Q: What does r2SCAN+rVV10 shifted to the HSE06 gap give for monoclinic C13H20Cl2N2Ru (space group Cc)?
A: The refractive index at 589 nm (at 34° from c) is 1.78, the refractive index at 589 nm (at 38° from a) is 1.82 and the refractive index at 589 nm (along b) is 1.82.

Q: What does r2SCAN give for orthorhombic Zr2Ir2Zn (space group Immm)?
A: The permittivity at 633 nm (ε1) is 0.34 and the permittivity at 633 nm (ε2) is 14.

Task: estimate the r2SCAN result for triclinic TlHg2InF8 (space group P-1).
Answer: mean Bader basin volume (Tl) 27.1 Å³, mean Bader basin volume (Hg) 20.1 Å³, mean Bader basin volume (In) 11.4 Å³ and mean Bader basin volume (F) 14.6 Å³

Task: estimate the r2SCAN result for Sr3CdF8 (space group I4/mmm).
Answer: electron mass (in the ab plane) 0.60 m_e and electron mass (along c) 0.66 m_e